DFT results

Q: What does BEEF-vdW on rev-vdW-DF2 geometries give for an ordered monolayer of the alcohol C12H26O (R-OH → RO* + H*, R = dodecyl, H* on a surface anion) on clean (001) surface of monoclinic WO₃ (Γ = 3.69 molecules nm⁻², 2/cell) (remark: this kind of calculation missed its lab check; such changes were mostly too negative; protons moved, so the layer isn't quite the equation's product)?
A: The change in work function after coating, taken as the vacuum-level step with band bending neglected is -1.97 eV.

Q: What does rev-vdW-DF2 give for an ordered monolayer of the carboxylic acid C19H38O2 (R-COOH → RCOO* + H*, R = octadecyl, H* on a surface anion) on bare monoclinic HfO2(001) (2.53 molecules per nm², 2 per cell) (remark: this kind of calculation missed its lab check; such changes were mostly too negative; includes a rearrangement of the surface)?
A: The change in work function after coating, taken as the vacuum-level step with band bending neglected is -1.57 eV.

Task: estimate the rev-vdW-DF2 result for an ordered monolayer of the alcohol C18H38O (R-OH → RO* + ½ H2, R = octadecyl) on bare Cu(111) (4.55 molecules per nm², 1 per cell) (remark: this kind of calculation missed its lab check; such changes were mostly too negative).
Answer: coating-induced work function change -1.64 eV

Q: What does optB88-vdW on rev-vdW-DF2 geometries give for an ordered monolayer of the silanetriol C6H8O3Si (O-H* + R-Si(OH)3 → O-Si(OH)2R* + H2O, R = phenyl) on (0001)-oriented β-Si₃N₄ functionalized with OH (6.0 nm⁻²) and NH (6.0 nm⁻²) (Γ = 2 molecules nm⁻², 1/cell) (remark: this kind of calculation missed its lab check; such changes were mostly too negative; the silanes aren't cross-linked)?
A: The change in work function after coating, taken as the vacuum-level step with band bending neglected is -2.02 eV.

Q: What does BEEF-vdW on rev-vdW-DF2 geometries give for an ordered monolayer of the thiol C4H10S (R-SH → RS* + ½ H2, R = butyl) on bare Co(0001) substrate (Γ = 5.44 molecules nm⁻², 2/cell) (remark: this kind of calculation missed its lab check; such changes were mostly too negative)?
A: The coating-induced work function change is -1.46 eV.

Task: estimate the BEEF-vdW on rev-vdW-DF2 geometries result for an ordered monolayer of the sulfonic acid C8H18O3S (R-SO3H → RSO3* + H*, R = octyl, H* on a surface anion) on clean Cu₂O(111) surface (Γ = 4.84 molecules nm⁻², 3/cell) (remark: this kind of calculation missed its lab check; such changes were mostly too negative; a non-stoichiometric surface may be more stable; not every molecule is bonded to the surface; protons moved, so the layer isn't quite the equation's product; includes a rearrangement of the surface).
Answer: change in work function after coating, taken as the vacuum-level step with band bending neglected -0.51 eV

Task: estimate the rev-vdW-DF2 result for an ordered monolayer of the thiol C6H6S (R-SH → RS* + ½ H2, R = phenyl) on bare Ta(110) substrate (Γ = 4.35 molecules nm⁻², 2/cell) (remark: this kind of calculation missed its lab check; such changes were mostly too negative).
Answer: coating-induced work function change -2.09 eV

Q: What does rev-vdW-DF2 give for an ordered monolayer of the alkyne C6H10 (R-C≡CH → RCC* + ½ H2, R = butyl) on bare Mo(110) substrate (Γ = 4.77 molecules nm⁻², 1/cell) (remark: this kind of calculation missed its lab check; such changes were mostly too negative)?
A: The coating-induced work function change is -0.90 eV.